Computed values

| formula | symmetry | case | theory | workfunction [eV] |
|---|---|---|---|---|
| Au5Tl | P6/mmm | (21-30) surface | r2SCAN | 4.35 |
| Zr2TiC2 | C2/m | (131) surface | r2SCAN | 3.54 |
| Y10NiAl3 | P63/mmc | (10-12) surface | r2SCAN | 3.43 |
| TiAl2Si | I4/mmm | (111) surface | r2SCAN | 4.20 |
| MnRh4 | I4/m | (121) surface | r2SCAN | 4.88 |
| Ge3Rh2 | R-3c | (01-12) surface | r2SCAN | 4.43 |
| B2Fe3Sc | P6/mmm | (20-21) surface | r2SCAN | 4.18 |
| orthorhombic Cu4S4Sn | - | (001) surface | r2SCAN | 4.96 |